At the PET-OMAD-S (machine-learned potential) level, Ge₂Ru₂SrY [P4mm] shows a C44 of 32.65 GPa, a Poisson's ratio (Voigt–Reuss–Hill average) of 0.232, a polycrystalline longitudinal sound velocity of 4.124 km/s, a transverse wave speed c_T in a polycrystalline solid of 2.437 km/s and an elastic Debye temperature θ_D of 291.4 K.

At the MACE-MPA-0 (machine-learned potential) level, Rh₂Ru₇ [P3̄1m] shows a C44 of 176.1 GPa, a Poisson's ratio (Voigt–Reuss–Hill average) of 0.241, a polycrystalline longitudinal sound velocity of 7.018 km/s, a transverse wave speed c_T in a polycrystalline solid of 4.097 km/s and an elastic Debye temperature θ_D of 560.3 K.

At the GFN1-xTB (tight binding) level, Al₃As₂P [P3m1] shows a C44 of 26.47 GPa, a Poisson's ratio (Voigt–Reuss–Hill average) of 0.303, an empirically estimated Vickers hardness of 4.690 GPa, a polycrystalline longitudinal sound velocity of 5.710 km/s, a transverse wave speed c_T in a polycrystalline solid of 3.037 km/s and an elastic Debye temperature θ_D of 363.2 K.

According to PET-OMAD-S (machine-learned potential), Ga₂PdPtTi₂ [P6̄m2] has a C44 of 28.96 GPa, a Poisson's ratio (Voigt–Reuss–Hill average) of 0.357, a polycrystalline longitudinal sound velocity of 4.716 km/s, a transverse wave speed c_T in a polycrystalline solid of 2.222 km/s and an elastic Debye temperature θ_D of 302.9 K.

At the SevenNet-l3i5 (machine-learned potential) level, Bi₂Li₂PbSr [P3̄m1] shows a C44 of 6.74 GPa, a Poisson's ratio (Voigt–Reuss–Hill average) of 0.378, a polycrystalline longitudinal sound velocity of 2.008 km/s, a transverse wave speed c_T in a polycrystalline solid of 0.890 km/s and an elastic Debye temperature θ_D of 97.97 K.

At the GGA-PBEsol level, As₅In₆P [P3m1] shows a C44 of 21.55 GPa, a Poisson's ratio (Voigt–Reuss–Hill average) of 0.301, an empirically estimated Vickers hardness of 3.936 GPa, a polycrystalline longitudinal sound velocity of 4.095 km/s, a transverse wave speed c_T in a polycrystalline solid of 2.184 km/s and an elastic Debye temperature θ_D of 240.0 K.

At the PET-OMat-S (machine-learned potential) level, Cu₈Ni [I4/mmm] shows a C44 of 83.47 GPa, a Poisson's ratio (Voigt–Reuss–Hill average) of 0.339, a polycrystalline longitudinal sound velocity of 4.984 km/s, a transverse wave speed c_T in a polycrystalline solid of 2.460 km/s and an elastic Debye temperature θ_D of 362.8 K.

At the PET-OMat-S (machine-learned potential) level, Au₄Ge₂Zn [P4/mmm] shows a C44 of 9.40 GPa, a Poisson's ratio (Voigt–Reuss–Hill average) of 0.452, a polycrystalline longitudinal sound velocity of 2.791 km/s, a transverse wave speed c_T in a polycrystalline solid of 0.824 km/s and an elastic Debye temperature θ_D of 105.1 K.

According to GGA-PBEsol, SnPb2SSe2 [P-3m1] has a C44 of 49.96 GPa, a Poisson's ratio (Voigt–Reuss–Hill average) of 0.263, a polycrystalline longitudinal sound velocity of 3.627 km/s, a transverse wave speed c_T in a polycrystalline solid of 2.057 km/s and an elastic Debye temperature θ_D of 227.5 K.

At the EAM (force field) level, PtTi₂W [P4/mmm] shows a C44 of 96.69 GPa, a Poisson's ratio (Voigt–Reuss–Hill average) of 0.356, a polycrystalline longitudinal sound velocity of 4.871 km/s, a transverse wave speed c_T in a polycrystalline solid of 2.306 km/s and an elastic Debye temperature θ_D of 302.5 K.

At the PET-MAD-S 1.6 (machine-learned potential) level, Al₂As₂GaP [I4̄m2] shows a C44 of 54.69 GPa, a Poisson's ratio (Voigt–Reuss–Hill average) of 0.248, an empirically estimated Vickers hardness of 6.362 GPa, a polycrystalline longitudinal sound velocity of 5.742 km/s, a transverse wave speed c_T in a polycrystalline solid of 3.323 km/s and an elastic Debye temperature θ_D of 391.4 K.

According to GGA-PBEsol, Cd₃Zr₂ [P4/nmm] has a C44 of 63.49 GPa, a Poisson's ratio (Voigt–Reuss–Hill average) of 0.313, a polycrystalline longitudinal sound velocity of 4.130 km/s, a transverse wave speed c_T in a polycrystalline solid of 2.156 km/s and an elastic Debye temperature θ_D of 261.5 K.

At the PET-MAD-S 1.6 (machine-learned potential) level, Ag2HfP2 [P-3m1] shows a C44 of 57.60 GPa, a Poisson's ratio (Voigt–Reuss–Hill average) of 0.337, a polycrystalline longitudinal sound velocity of 4.437 km/s, a transverse wave speed c_T in a polycrystalline solid of 2.198 km/s and an elastic Debye temperature θ_D of 278.6 K.

At the MACE-MPA-0 (machine-learned potential) level, AuCu₅Sn₂ [I4/mmm] shows a C44 of 32.78 GPa, a Poisson's ratio (Voigt–Reuss–Hill average) of 0.383, a polycrystalline longitudinal sound velocity of 3.807 km/s, a transverse wave speed c_T in a polycrystalline solid of 1.660 km/s and an elastic Debye temperature θ_D of 224.4 K.

According to PET-MAD-S 1.6 (machine-learned potential), AlCaGePd [R3m] has a C44 of 28.42 GPa, a Poisson's ratio (Voigt–Reuss–Hill average) of 0.293, a polycrystalline longitudinal sound velocity of 4.822 km/s, a transverse wave speed c_T in a polycrystalline solid of 2.610 km/s and an elastic Debye temperature θ_D of 315.5 K.

At the PET-OMat-S (machine-learned potential) level, HgIn4P4Se [R3m] shows a C44 of 22.11 GPa, a Poisson's ratio (Voigt–Reuss–Hill average) of 0.292, a polycrystalline longitudinal sound velocity of 4.130 km/s, a transverse wave speed c_T in a polycrystalline solid of 2.237 km/s and an elastic Debye temperature θ_D of 247.2 K.

According to GGA-PBEsol, As₄Ge₂HgMg [I4̄] has a C44 of 34.82 GPa, a largest normal-mode wavenumber at the simulation cell's Brillouin-zone center of 291.3 cm⁻¹, a Poisson's ratio (Voigt–Reuss–Hill average) of 0.307, a polycrystalline longitudinal sound velocity of 4.076 km/s, a transverse wave speed c_T in a polycrystalline solid of 2.152 km/s and an elastic Debye temperature θ_D of 245.5 K.

At the SevenNet-0 (machine-learned potential) level, Al₄FeMn₃ [P4/mmm] shows a C44 of 101.0 GPa, a Poisson's ratio (Voigt–Reuss–Hill average) of 0.315, a polycrystalline longitudinal sound velocity of 6.443 km/s, a transverse wave speed c_T in a polycrystalline solid of 3.349 km/s and an elastic Debye temperature θ_D of 481.6 K.

At the PET-OMAD-S (machine-learned potential) level, CdGaSbSe [R3m] shows a C44 of 17.56 GPa, a Poisson's ratio (Voigt–Reuss–Hill average) of 0.311, a polycrystalline longitudinal sound velocity of 3.690 km/s, a transverse wave speed c_T in a polycrystalline solid of 1.934 km/s and an elastic Debye temperature θ_D of 211.3 K.

According to PET-OMAD-S (machine-learned potential), Ca4Mg [I4/m] has a C44 of 16.26 GPa, a Poisson's ratio (Voigt–Reuss–Hill average) of 0.273, a polycrystalline longitudinal sound velocity of 4.508 km/s, a transverse wave speed c_T in a polycrystalline solid of 2.520 km/s and an elastic Debye temperature θ_D of 251.9 K.

According to PET-OMat-S (machine-learned potential), AlRh₃Sr₂ [R3̄m] has a C44 of 24.87 GPa, a Poisson's ratio (Voigt–Reuss–Hill average) of 0.327, a polycrystalline longitudinal sound velocity of 4.359 km/s, a transverse wave speed c_T in a polycrystalline solid of 2.211 km/s and an elastic Debye temperature θ_D of 273.0 K.

At the PET-OMat-S (machine-learned potential) level, CuHg2InSe4 [I-42m] shows a C44 of 25.48 GPa, a Poisson's ratio (Voigt–Reuss–Hill average) of 0.334, a polycrystalline longitudinal sound velocity of 3.238 km/s, a transverse wave speed c_T in a polycrystalline solid of 1.617 km/s and an elastic Debye temperature θ_D of 178.0 K.

At the MACE-MPA-0 (machine-learned potential) level, Nb₁₀NiRe [I4/mmm] shows a C44 of 23.69 GPa, a Poisson's ratio (Voigt–Reuss–Hill average) of 0.411, a polycrystalline longitudinal sound velocity of 5.195 km/s, a transverse wave speed c_T in a polycrystalline solid of 2.014 km/s and an elastic Debye temperature θ_D of 262.8 K.

According to PET-OMat-S (machine-learned potential), BaH₂Pd [R3̄m] has a C44 of 5.69 GPa, a Poisson's ratio (Voigt–Reuss–Hill average) of 0.355, a polycrystalline longitudinal sound velocity of 2.855 km/s, a transverse wave speed c_T in a polycrystalline solid of 1.352 km/s and an elastic Debye temperature θ_D of 165.0 K.